Calculated properties

Compound, Symmetry, System, Method, Remark, Result
Ti2Pd2InBi, "I-42d, tetragonal", -, r2SCAN meta-GGA, -, lattice constant a 6.242 Å; lattice constant c 12.53 Å; density 8.600 g/cm³; mean distance to the nearest neighbour 2.667 Å; shortest distance between two atoms 2.648 Å
K2RuBr6, C2/m, -, r2SCAN meta-GGA, -, lattice constant a 12.36 Å; lattice constant b 7.426 Å; lattice constant c 7.562 Å
Sc3Cu4Sn2, "P31m, trigonal", "substitutional Fe on the Cu site (9-fold site), 1-in-12 replacement", r2SCAN meta-GGA, -, lattice constant a 6.662 Å; lattice constant c 4.181 Å; mean distance from the doped site to its 9 nearest neighbours 2.597 Å; change in volume per atom 0.316 %
SrHf3N4, "P6_3/mmc, hexagonal", "substitutional O on the N site (6-fold site), 1-in-24 replacement", r2SCAN meta-GGA, -, lattice constant a 3.260 Å; lattice constant c 22.29 Å; mean distance from the doped site to its 6 nearest neighbours 2.396 Å; change in volume per atom 0.230 %
Hf3ZrTiSe10, -, "Sb substituting for Se (site 2 of 10) in a sheet, 1 in 20", r2SCAN meta-GGA, -, lattice constant a 3.735 Å; lattice constant b 16.28 Å; height between the outermost atoms 3.453 Å; mean distance from the doped site to its 3 nearest neighbours 2.905 Å; change in area per atom -0.484 %
Pt2CuAl, P4/mmm, "Ag substituting for Cu, 1 in 8", r2SCAN meta-GGA, -, lattice constant a 3.980 Å; lattice constant c 3.519 Å; mean distance from the doped site to its 12 nearest neighbours 2.758 Å; change in volume per atom 1.340 %
NiHgF6, "R-3, rhombohedral", "substitutional Ir on the Ni site, 1-in-4 replacement", r2SCAN meta-GGA, -, lattice constant a 5.033 Å; lattice constant c 14.24 Å; mean distance from the doped site to its 6 nearest neighbours 1.929 Å; change in volume per atom 3.848 %
Zr3Pd2Al, "P4/mmm, tetragonal", -, r2SCAN meta-GGA, -, lattice constant a 3.076 Å; lattice constant c 11.77 Å
PtCuAl, "P-3m1, trigonal", "substitutional Pd on the Pt site, 1-in-12 replacement", r2SCAN meta-GGA, -, lattice constant a 4.252 Å; lattice constant c 5.220 Å; mean distance from the doped site to its 14 nearest neighbours 2.795 Å; change in volume per atom -0.071 %
Zr3NbN3, "Cmcm, orthorhombic", -, r2SCAN meta-GGA, -, lattice constant a 8.806 Å; lattice constant b 9.123 Å; lattice constant c 4.632 Å; density 7.293 g/cm³; mean distance to the nearest neighbour 2.197 Å; shortest distance between two atoms 2.135 Å
V3Ru2Fe2, -, "(0001) film, roughly 12 angstroms thick, using the ordered phase's crystallographic axes", DFT (PBEsol), doubtful, lattice constant a 4.107 Å; mean distance to the nearest neighbour 2.385 Å; height between the outermost atoms 10.35 Å
SrFeCr2O8, "P-3, trigonal", "substitutional Cl on the O site (1-fold site), 1-in-24 replacement", r2SCAN meta-GGA, -, lattice constant a 5.453 Å; lattice constant c 6.782 Å; mean distance from the doped site to its nearest neighbour 2.220 Å; change in volume per atom 2.247 %
TiPt, "P4/mmm, tetragonal", -, r2SCAN meta-GGA, -, lattice constant a 2.807 Å; lattice constant c 3.873 Å
MnCo4Ga5, "P4/mmm, tetragonal", -, DFT (PBEsol), -, lattice constant a 2.798 Å; lattice constant c 14.96 Å; density 9.066 g/cm³; mean distance to the nearest neighbour 2.466 Å; shortest distance between two atoms 2.448 Å
LaAl3Ge2, "P6_3/mmc, hexagonal", "substitutional Si on the Al site (7-fold site), 1-in-18 replacement", r2SCAN meta-GGA, -, lattice constant a 4.566 Å; lattice constant c 13.31 Å; mean distance from the doped site to its 7 nearest neighbours 2.741 Å; change in volume per atom -0.247 %
Pu4As3P, "Pm-3m, cubic", "substitutional Zn on the P site, 1-in-4 replacement", DFT (PBEsol), -, lattice constant a 5.745 Å; mean distance from the doped site to its 6 nearest neighbours 3.009 Å; change in volume per atom 1.422 %
Sc2ZrAl6, "P6/mmm, hexagonal", "substitutional Ta on the Zr site, 1-in-6 replacement", r2SCAN meta-GGA, -, lattice constant a 7.681 Å; lattice constant c 3.164 Å; mean distance from the doped site to its 14 nearest neighbours 2.993 Å; change in volume per atom -0.771 %
GdOs2Si2, I4/mmm, -, DFT (PBEsol), -, lattice constant a 4.130 Å; lattice constant c 9.703 Å
MnFe2Si, Fm-3m, "Nb substituting for Si, 1 in 8", DFT (PBEsol), -, lattice constant a 5.563 Å; mean distance from the doped site to its 8 nearest neighbours 2.478 Å; change in volume per atom 2.354 %
SnSb3, "Pmm2, orthorhombic", "substitutional As on the Sb site (next to 2 Sb and 4 Sn), 1-in-24 replacement", r2SCAN meta-GGA, "doubtful: the cells may differ in a second way, such as a distortion that only some of them made, so their differences needn't come from the stated change", lattice constant a 4.290 Å; lattice constant b 6.079 Å; lattice constant c 4.600 Å; mean distance from the doped site to its 6 nearest neighbours 3.045 Å; change in volume per atom 1.362 %
Cu2ZnSnS4, I-42m, "Mo substituting for Zn, 1 in 5", r2SCAN meta-GGA, -, lattice constant a 5.456 Å; lattice constant c 10.76 Å; mean distance from the doped site to its 4 nearest neighbours 2.303 Å; change in volume per atom 1.042 %
Sr5BiAs2, "Fmmm, orthorhombic", "substitutional Ni on the As site, 1-in-8 replacement", r2SCAN meta-GGA, -, lattice constant a 12.00 Å; lattice constant b 12.23 Å; lattice constant c 14.82 Å; mean distance from the doped site to its 8 nearest neighbours 3.216 Å; change in volume per atom -1.259 %
ZrCuAl, Imma, "Hf substituting for Zr, 12.5% Hf", r2SCAN meta-GGA, -, lattice constant a 5.110 Å; lattice constant b 5.237 Å; lattice constant c 7.228 Å; mean distance from the doped site to its 16 nearest neighbours 3.047 Å; change in volume per atom -0.339 %
Zr2Pd9Ag, P4/mmm, -, DFT (PBEsol), -, lattice constant a 3.959 Å; lattice constant c 11.85 Å
HfSe3, P21/m, "La substituting for Hf, 1 in 8", r2SCAN+D3(BJ), -, lattice constant a 5.415 Å; lattice constant b 3.787 Å; lattice constant c 9.606 Å; mean distance from the doped site to its 8 nearest neighbours 3.020 Å; change in volume per atom 3.620 %
Li, -, "(0001) film, about 15 Å thick", DFT (PBEsol), -, lattice constant a 3.057 Å; mean distance to the nearest neighbour 3.002 Å; height between the outermost atoms 12.26 Å
HfTi2N, "Cmmm, orthorhombic", "substitutional Pb on the Ti site, 1-in-18 replacement", r2SCAN meta-GGA, -, lattice constant a 4.605 Å; lattice constant b 8.538 Å; lattice constant c 3.065 Å; mean distance from the doped site to its 2 nearest neighbours 2.554 Å; change in volume per atom 1.661 %
NbAu4, "I4/m, tetragonal", -, r2SCAN meta-GGA, -, lattice constant a 6.413 Å; lattice constant c 4.231 Å; density 16.81 g/cm³; mean distance to the nearest neighbour 2.847 Å; mean distance from Nb to its 12 nearest neighbours 2.897 Å
Cu3Au-type NbIr3, -, "substitutional Pb on the Ir site, 1-in-24 replacement", r2SCAN meta-GGA, -, lattice constant a 3.923 Å; mean distance from the doped site to its 12 nearest neighbours 2.855 Å; change in volume per atom 1.813 %
HfCo2B2, "I4/mmm, tetragonal", "substitutional Rh on the Co site, with 10% rhodium", r2SCAN meta-GGA, -, lattice constant a 3.467 Å; lattice constant c 8.494 Å; mean distance from the doped site to its 4 nearest neighbours 2.142 Å; change in volume per atom 2.059 %
Cd4SSeTe2, "I-42m, tetragonal", "substitutional Po on the S site, 1-in-4 replacement", r2SCAN meta-GGA, -, lattice constant a 6.355 Å; lattice constant c 12.59 Å; mean distance from the doped site to its 4 nearest neighbours 2.880 Å; change in volume per atom 2.518 %
HfAuCuZn, F-43m, -, r2SCAN meta-GGA, -, lattice constant a 6.343 Å; density 13.13 g/cm³; mean distance to the nearest neighbour 2.747 Å; shortest distance between two atoms 2.747 Å